Simulation summary

formula & space group & case & theory & remark & result \\
\hline
solid Ir(C6H10)(C5H5) (C6H10 has SMILES C=C(C)C(=C)C) & - & molecular solid in P21/c, primitive cell of 4 formula units, assumed to pack like the corresponding cobalt compound & r2SCAN-D4//rev-vdW-DF2 & the same calculation in rev-vdW-DF2 missed its lab check on differences between like compounds; melting and decomposition are ignored; this method overstates metal-organics' vapor pressures, on average over tenfold & log10 of the vapor pressure in Pa (25 °C) 1.3; log10 of the vapor pressure in Pa (75 °C) 3.3; log10 of the vapor pressure in Pa (125 °C) 4.8; sublimation temperature at a vapor pressure of 1 Torr 317 K \\
Si-C bond-breaking step in wet etching of low-k SiCOH (modeled by the Si(OSiH$_3$)$_2$(OH)-CH$_3$ cluster) by aqueous HF$_2$⁻ & - & 3 extra explicit H2O, [etchant] = 1 M, associative pathway & ωB97M-V/C-PCM//B3LYP-D4 & this method missed its lab check & Gibbs energy barrier at 25 °C (largest rise from the reactants or any minimum reached first) 167.8 kJ/mol; log10 of the Eyring rate per bond in s⁻¹ (25 °C, 1 mol/L of etchant) -16.6 \\
vitreous InGaZnO$_4$ & - & reaction Ga-O + H2 → Ga-H + H-O of one molecule with one Ga-O bond, at one 2.11 Å bond picked as typical, with the attacked Ga bonded to 5 O, and the leaving O to 1 Zn, 2 In and 1 Ga at angles of 98°, 110° and 139° to the bond & r2SCAN+rVV10 & this method missed its lab check on reaction energies; a learned potential made the glass; other bonds change too; the search is unsure in glasses with a metal; reducing the cations instead may be far more favourable & reaction energy (from the free gas and the empty glass, negative if favourable) 1.03 eV \\
polar Pca2₁ phase of Hf$_{0.5}$Zr$_{0.5}$O$_2$ with 3.12 cat.% Sr and compensating vacancies on 1.56% of O sites & - & (001)-oriented film, ε = +2% (biaxial), one Zr$_{16}$Hf$_{15}$SrO$_{63}$ special quasirandom structure, monodomain, x1 along the long cell axis, x3 along P referenced to fluorite & r²SCAN & not checked against measurements & elastic constant C44 80 GPa; elastic constant C55 54 GPa; elastic constant C66 90 GPa \\
SiCl$_3$(CH$_2$CH$_2$CH$_3$)···Si(O)(OSiH$_3$)$_3$ reactant complex on the gas-phase pathway to SiCl$_3$(CH$_2$CHCH$_3$) + Si(OH)(OSiH$_3$)$_3$ & - & doublet; second reactant: a molecular model of a non-bridging oxygen, which is an Si-O radical; surface modeled: silica & PBE0-D3(BJ)//ωB97X-D3(BJ) & not checked against measurements & enthalpy at 298 K relative to the separated reactants -26.2 kJ/mol \\
the reaction SiCH3* + H* → CH4* + Si* on Si-terminated tetragonal MoSi2(112) precovered with 14.5 O per nm² & - & 1.24 nm² cell & RPBE//rev-vdW-DF2 & the surface itself rearranges; the layer rearranges into a higher form than its reference, and a lower one may exist; the layer has a lower arrangement that the search missed; may include a further rebuilding of the surface; a lower minimum lies just before the saddle & activation barrier from the separately adsorbed reactants 1.74 eV \\
H-covered Si(100)-p(2×1) with all dimers doubly occupied (one H per dimer Si) & - & O atom (in C5H13O2Si; bonded to C and Si; one of 2 alike) of the adsorbed product of the step Si-H* + Si(nPr)(OMe)3 → Si-Si(nPr)(OMe)2* + MeOH, 0.85 nm⁻² coverage & r2SCAN+rVV10 & the product may have lower forms & bond length O-C 1.42 Å; bond length O-Si 1.65 Å; height above the adsorbate-free surface's top heavy atom 2.1 Å \\
In at the Σ9 (221)[1-10] symmetric tilt grain boundary in bcc Mo & - & one solute atom per 0.89 nm² & RPBE & only its sign in r2SCAN was checked against measurements & Rice-Wang change in the work of separation per solute atom (negative if embrittling) (solute at its most stable site on either fracture surface) -1.34 eV \\
hydroxylated monoclinic ZrO$_2$($\bar{1}$11) with 4.5 bridging OH nm⁻² & - & HfCl4 adsorbed on a full inhibitor layer of aniline (bound by aniline + OH* → C6H6N* + H2O; 2.3 per nm²), supercell area of 1.33 nm² & rev-vdW-DF2//r2SCAN+rVV10 & not checked against measurements; includes a rearrangement of the surface & molecular adsorption energy (negative if bound) -1.23 eV \\
amorphous SiO$_2$ surface bearing 4.1 OH groups per nm² & - & reaction O-[C4H12NSi]* + Ru(dmpd)2 → O-Ru(dmpd)* + [C4H12NSi]dmpd (Ru(dmpd)2 = bis(2,4-dimethylpentadienyl)ruthenium) at a full inhibitor layer of bis(dimethylamino)dimethylsilane (bound by SiMe2(NMe2)2 + H* → SiC4H12N* + C2H7N; 2.1 per nm²), less one molecule per cell,, 10 Pa gas pressure, 1.45 nm² cell & transition-state theory on rev-vdW-DF2//r2SCAN+rVV10 & not checked against measurements; from a constrained structure, not a true saddle; one patch of a glass that a learned potential made; the reference layer relaxed to a lower form; the slab has a lower form; with estimated vibrations & log10 of the rate constant of the reaction from the adsorbed state in s⁻¹ (250 °C) -31.2 \\
gaseous C2Cl4 & - & name: tetrachloroethylene & ωB97M-V//ωB97X-D3(BJ) & - & Cl 3p share of the extra electron's orbital in the relaxed anion 49 %; C 2p share of the extra electron's orbital in the relaxed anion 32 %; C 2s share of the extra electron's orbital in the relaxed anion 13 %; share of the extra electron's orbital in the relaxed anion that lies outside the free atoms' occupied shells 4 %; root-mean-square radius of the extra electron's orbital in the relaxed anion 2.0 Å \\
gas-phase bond fission of CH$_3$I yielding CH$_3$ + I & - & - & CCSD(T)//ωB97X-D3(BJ) & not checked against measurements & bond dissociation energy at 0 K 2.31 eV \\
bare W(110) slab & - & reaction Hf(NMe2)4 → Hf(NMe2)3* + NMe2* (Hf(NMe2)4 = tetrakis(dimethylamido)hafnium) at a full inhibitor layer of 3-hexyne (bound by hexyne → C6H9* + ½ H2; 3.4 per nm²), supercell area of 1.48 nm² & optB88-vdW//r2SCAN+rVV10 & not checked against measurements; from a constrained structure, not a true saddle & transition-state energy (relative to the separated reactants) 2.89 eV; activation barrier (from the adsorbed state) 3.80 eV; shift of the transition-state energy by the inhibitor (inhibited less uninhibited surface, each at its best site) 5.85 eV \\
In,Nb-codoped polar orthorhombic HfO$_2$ (Pca2₁) with 6.25% In and 6.25% Nb on the cation sites & - & fully relaxed, one Hf$_{28}$In$_2$Nb$_2$O$_{64}$ SQS, uniform shift-across (SA) switching path through Pbcm, O passing through the cation planes & r²SCAN & not checked against measurements & switching barrier 170.2 meV per formula unit; energy of the reversed state relative to the start, with the dopants left in place 1.5 meV per formula unit; spontaneous polarization (half the charge switched along c) 69.5 μC/cm² \\
monoclinic gallium oxide & - & C–Ti complex (C$_{O}$–Ti$_{Ga}$), global-minimum configuration found for each charge state & HSE & not checked against measurements & change in formation energy at a hydrostatic volume change of -1.5% (charge -1, Fermi level at the valence band top) 163 meV; change in formation energy at a hydrostatic volume change of +1.5% (charge -1, Fermi level at the valence band top) -162 meV; change in formation energy at -2% biaxial strain in the (001) plane (charge -1, Fermi level at the valence band top) 299 meV; change in formation energy at +2% biaxial strain in the (001) plane (charge -1, Fermi level at the valence band top) -399 meV; change in formation energy at -1% strain under uniaxial stress along [100] (charge -1, Fermi level at the valence band top) 44 meV; change in formation energy at +1% strain under uniaxial stress along [100] (charge -1, Fermi level at the valence band top) -44 meV \\
the reaction 3 Rh(acac)3(g) + 4/3 Si3H8(g) → Rh3Si4(s) + 9 CH3CCH(g) + 63/8 CH2CO(g) + 9/4 CO2(g) + 16/3 H2(g) + 45/8 H2O(g) & - & acac: acetylacetonate & ωB97M-V with measured sublimation enthalpies and rev-vdW-DF2's formation energy of the solid & this method missed its lab check & reaction enthalpy at 298 K 17.41 eV \\
4H-silicon carbide & - & As–O complex (As$_{Si}$–O$_{C}$), 4H polytype, charge +1, on the C site with 4 Si at 1.88 to 1.90 Å and the Si site with 4 C at 1.88 to 1.89 Å, atom: As with 3 C at 1.95 to 1.97 Å, part of the defect & HSE06 ΔSCF on r2SCAN geometries & such values missed their lab check & core-level As 3d binding-energy shift (relative to As on Si's site at charge +1) -1.64 eV \\
regular network Si-O bond near the interface of a-SiO$_2$ with an a-La$_2$O$_3$ overlayer & - & 2.7 Å into the amorphous SiO2 from interface 1, total charge 0, reaction: Si-O + H2O → Si-OH + H-O & r²SCAN & one path at one site in one model; not checked against measurements & reaction energy (final less initial state) -1.59 eV \\
wurtzite zinc oxide & - & Cu atom occupying a Zn lattice site (Cu$_{Zn}$), charge +1, spin 1, about C1 symmetry, nucleus: Cu with 4 O at 1.88 to 1.91 Å, part of the defect and with the most spin & HSE & not checked against measurements; the sign means little, as η is near 1 & quadrupole coupling eQVzz/h of ⁶³Cu -55.5 MHz; field-gradient asymmetry η 0.97 \\
Si4O5N2 on Si(001) & - & O atom (bonded to 3 Si at 1.76 to 1.79 Å; 2.5 Å from the defect's centre; 2.3 Å into the Si from the interface) at interstitial H (charge +1; 0.9 Å into the Si from the interface) in a stack & r2SCAN ΔSCF on HSE06 geometries & atoms' shifts narrowly missed their lab check; one small model of the interface; includes this model's interface dipole & core-level O 1s binding-energy shift (relative to the mean line inside the amorphous Si4O5N2 without the defect) 0.71 eV \\
an isolated pair of neutral Si and Br atoms & - & lowest electronic state found, positive if the Br end is positive & scalar-relativistic r2SCAN & - & dipole moment (1.8 Å apart) 1.67 D; dipole moment (2 Å apart) 0.67 D \\
gaseous MgCl(NCO) & - & name: chloro(isocyanato)magnesium & ωB97X-D3(BJ) & - & Mg-Cl distance 2.167 Å; Mg-N distance 1.866 Å; Cl-Mg-N angle 180 degrees \\
the gas-phase dissociative electron attachment e⁻ + Se(SiMe3)F → Se(SiMe3) + F⁻ & - & - & B2GP-PLYP-D3(BJ)//ωB97X-D3(BJ) & not checked against measurements & thermochemical threshold energy at 0 K -0.10 eV \\
amorphous indium gallium zinc oxide with an atomic ratio of In:Ga:Zn = 2:1:1 & - & In atom (bonded to 5 O; 3.67 Å from the defect) at interstitial H (charge -1; as H on metal; nearest metals Zn at 1.5 Å, Ga at 2.1 Å, In at 2.6 Å, In at 3.2 Å and Ga at 3.5 Å) & HSE06 on r2SCAN geometries & such values missed their lab check, which had only other elements; a learned potential made the glass; usually not the lowest form at this charge; the sign means little, as η is near 1 & quadrupole coupling C_Q of ¹¹⁵In 173 MHz \\
Ru in place of Al at the RuAl(110) / TiN(111) (N-terminated) coincidence interface & - & lowest-energy position, area per antisite 1.64 nm², commensurate at 13:21 surface cells, twist angle of 11.3°, in-plane strains of 1.7% and -1.2% in TiN & r²SCAN & an idealized interface, with no sites tried inside the TiN & shortest Ru-Ru distance from the antisite atom 2.56 Å; shortest Ru-Al distance from the antisite atom 2.89 Å; Bader charge of the Ru antisite atom 0.05 e; Hirshfeld magnetic moment of the Ru antisite atom 1.40 μB; Voronoi volume of the Ru antisite atom 13.5 Å³ \\
C + Si system (two neutral atoms in free space) & - & lowest electronic state found, classical scattering, repulsive part of the potential, vs. center-of-mass energy & scalar-relativistic CCSD(T) & not checked against measurements; less sure, as one determinant describes the pair poorly & momentum-transfer cross section (at 100 eV) 1.81 Å²; momentum-transfer cross section (at 300 eV) 0.899 Å²; momentum-transfer cross section (at 1000 eV) 0.374 Å²; momentum-transfer cross section (at 3000 eV) 0.135 Å² \\
cubic ruthenium aluminide & Pm$\bar{3}$m, No. 221 & freestanding 1.81 nm thick membrane with (111) surface orientation, made, 21-atomic-layer slab, Al termination on both surfaces, 300 K, current ∥ [10$\bar{1}$] & PBEsol on rescaled r2SCAN geometries & not checked against measurements & ballistic conductance per width 18.9 G₀/nm; ballistic conductance per cross-sectional area 0.813 ×10¹⁵ S/m²; ratio to the bulk's ballistic conductance per area 0.593; ratio to the bulk's conductivity (at the same constant relaxation time) 0.329 \\
fcc Rh Σ3(111)[1$\bar{1}$0] symmetrical tilt grain boundary with Ti solute & - & 1 solute atom per 0.75 nm² & GGA-PBEsol & only its sign in r2SCAN was checked against measurements & Rice-Wang change in the work of separation per solute atom (negative if embrittling) (solute at its most stable site on either fracture surface) -0.31 eV \\
c-boron nitride & - & C interstitial (C$_{i}$), most stable configuration on the diffusion path & GGA-PBEsol & a rival form or path lies close; not checked against measurements & lowest principal value of the elastic dipole (positive if it expands the crystal) (charge 0) 10.8 eV; middle principal value of the elastic dipole (positive if it expands the crystal) (charge 0) 28.2 eV; highest principal value of the elastic dipole (positive if it expands the crystal) (charge 0) 42.6 eV \\
CNH adsorbed on the Al/Ir-terminated IrAl(110) surface & - & - & r2SCAN+rVV10//rev-vdW-DF2 & the same calculation in rev-vdW-DF2 missed its lab check & formation energy (against CH4(g), NH3(g) and H2(g)) 1.65 eV \\
hexagonal Zr$_5$Sn$_4$ & P6$_3$/mcm, No. 193 & r2SCAN-optimized geometry & LAK + Boltzmann transport with a constant mean free path & not checked against measurements & transverse orbital magnetoresistance Δρ/ρ (averaged over three axes, with field times mean free path at 100 T nm) 5.1 %; transverse orbital magnetoresistance Δρ/ρ (averaged over three axes, with field times mean free path at 1000 T nm) 92 %; longitudinal orbital magnetoresistance Δρ/ρ (averaged over three axes, with field times mean free path at 100 T nm) 2.0 %; longitudinal orbital magnetoresistance Δρ/ρ (averaged over three axes, with field times mean free path at 1000 T nm) 25 % \\
aqueous reaction Si(NH$_2$)$_3$-NH$_2$ + HF + H$_3$O⁺ (Si–N cleavage, silicon nitride cluster model) & - & 3 additional explicit water molecules, 1 M preassociated etchant, alternative associative pathway, not the lowest path found & PBE0-D3(BJ)/SMD//B3LYP-D4 & this method missed its lab check; ωB97M-V's Si-N barriers are far below those from measured etch rates & Gibbs energy barrier at 25 °C (largest rise from the reactants or any minimum reached first) 37.4 kJ/mol \\